| Formula | System | Functional | Remark | Result |
|---|---|---|---|---|
| H-passivated 4H-SiC(0001) surface with bilayer steps | reaction NH2(g) + H* → NH3(g) (abstraction by a radical) at a surface C atom at a step's edge, surface supercell of 2.62 nm² | rev-vdW-DF2//r²SCAN+rVV10 | r2SCAN+rVV10 missed its lab check on barriers | activation barrier (from the adsorbed state) 0.10 eV; transition-state energy (relative to the separated reactants) -0.11 eV; reverse barrier (from the adsorbed products) 0.62 eV; overall barrier (largest rise from any state to a later one, desorption included) 0.24 eV |
| hydroxylated bixbyite In2O3(111), with 3.4 bridging OH per nm², after adsorbing 0.6 HF per nm² | 1.78 nm² cell | HSE06//r²SCAN+rVV10 | - | highest occupied level of the slab's upper half (relative to vacuum) -6.78 eV; lowest unoccupied level of the slab's upper half (relative to vacuum) -4.06 eV |
| loss of one H atom from adsorbed C2H2 to the Al/Rh-terminated RhAl(110) surface, leaving CHC* and H* | - | RPBE//rev-vdW-DF2 | not checked against measurements | reaction energy (each species adsorbed separately) 0.56 eV |
| a-In–Ga–Zn–O with cation ratio In:Ga:Zn = 2:2:1 | O atom (bonded to 1 In and 2 Ga; 3.14 Å from the defect) at interstitial H (charge -1; as H on metal; nearest metals In at 1.7 Å, In at 3.1 Å, In at 3.2 Å, Ga at 3.4 Å and Ga at 3.5 Å) | r²SCAN | not checked against measurements; a learned potential made the glass; usually not the lowest form at this charge; includes a lasting rearrangement of the glass; without the cell's charged background, about 0.2 eV higher per unit of positive charge; with the core hole its sign may differ | initial-state O 1s binding-energy shift (relative to its element's mean in the defect-free film) 0.33 eV; initial-state O 1s binding-energy shift (relative to the same atom without the defect) -0.21 eV |